Simulation summary

Calculations on HgZn₇SeTe₇ in Pm (uniaxial [001] strain of -2%) with r²SCAN yield a conduction-band effective mass of 0.15 m_e.
Calculations on Sn₂MgIn in Fm-3m with GGA-PBE yield a lowest optical-branch frequency at the BZ center (negative for an imaginary mode) of 61.84 cm-1.
With PET-OMAD-S+D3(BJ) (machine-learned potential), we obtain for RbAgGeF6 in P3m1 a V/N of 14.4 Å³ per atom.
Calculations on a 2D slab of TaWTe₄ (biaxial in-plane strain ε = -1%) with GGA-PBEsol yield an average nearest-neighbour interatomic distance of 2.733 Å, a geometric thickness (center to center of the outermost atoms) of 3.858 Å, a shortest bond length from W to its first coordination sphere of 2.720 Å and a d_max from W to its first coordination shell of 2.736 Å.
With CHGNet 0.3.0 (machine-learned potential), we obtain for Cd₃S₂Te in P3m1 (under biaxial strain of -3% in the (0001) plane, other dimensions fixed) an E_strain of 16.07 meV atom⁻¹ and a mean in-plane stress (negative in compression) of -3.059 GPa.
With GGA-PBE, we obtain for GeSi₂O₆ in C222 (+3% (001) biaxial strain) a conduction-band effective mass of 0.53 m_e.
With rigid-ion Morse (force field), we obtain for Mg₄Zn₃O₇ in Cm (uniaxial [001] strain of -3%) a V/N of 9.2 Å³ per atom.
With r²SCAN, we obtain for L12 MnPt₃ in Pm-3m (at 6 GPa) (remark: without LO-TO splitting) a maximum zone-center phonon frequency (no LO-TO splitting) of 223 cm-1.
With GGA-PBE, we obtain for MnCdSn2O6 in R3 a V/N of 13.0 Å³ per atom.
Calculations on InAl₃As₄ in P2/m (at 5 GPa) with rev-vdW-DF2 yield a V/N of 19.1 Å³ per atom.
Calculations on PbSi₄ in Cm (at the lattice parameters of SnSi₄) with GGA-PBEsol yield an average nearest-neighbour interatomic distance of 2.382 Å and a mean distance d_avg of the 4 nearest atoms from the Pb site of 2.569 Å.
With GGA-PBEsol, we obtain for La₄B₂N₅ in C2/m (uniaxial [100] strain of +1.6%) an average DOS within approximately ±0.4 eV of the Fermi level of 0.143 states/eV per atom, an E_strain of 2.521 meV atom⁻¹ and an applied uniaxial stress (σ > 0 for tension) of 3.478 GPa.
With r²SCAN, we obtain for Sn₃Ge₄SeTe₆ in Cm (-1% (001) biaxial strain) a calculated direct band gap of 0.454 eV.
Calculations on a 2D slab of CdZnBr₄ with HSE06 yield a CBM depth below vacuum of 3.46 eV.
Calculations on CuAu-ordered GaAlN₂ (under biaxial strain of +3% in the (110) plane, other dimensions fixed) with PET-OMat-S (machine-learned potential) yield an E_strain of 24.04 meV atom⁻¹ and a mean in-plane stress (negative in compression) of 10.74 GPa.
With GGA-PBEsol, we obtain for Ba₃W₂O₉ in R-3c a conduction-band effective mass of 2.59 m_e.
Calculations on Fe₆CoNi in P4/mmm with EAM (force field) yield a V/N of 11.6 Å³ per atom.
With r²SCAN+rVV10, we obtain for Sn₃GeSe₄ in Pm (+0.5% (001) biaxial strain) a V/N of 26.5 Å³ per atom.
Calculations on HfMoCN in P3m1 (strained +6.75% in shear between [11-20] and [0001]) with optB88-vdW yield an average DOS within approximately ±0.2 eV of the Fermi level of 0.379 states/eV per atom and an average v_F of 3.790 10⁵ m/s.
With PET-OMat-S (machine-learned potential), we obtain for Ga₈N₅P₃ in P3m1 a V/N of 14.8 Å³ per atom.
Calculations on TaNbP₂ in P-6 with r²SCAN+rVV10+SOC yield a V/N of 17.9 Å³ per atom.
With PET-OMat-S (machine-learned potential), we obtain for Ag3Cu2NiSn2 in Pm (+4.5% biaxial strain in the (001) plane, other dimensions held) an E_strain of 32.50 meV atom⁻¹ and a mean in-plane stress (negative in compression) of 6.036 GPa.
With rev-vdW-DF2, we obtain for Ge2ScGaTe5 in R3m an average DOS within approximately ±0.2 eV of the Fermi level of 0.416 states/eV per atom.
With AM05, we obtain for RuAs in Pnma an average DOS within approximately ±0.2 eV of the Fermi level of 0.730 states/eV per atom.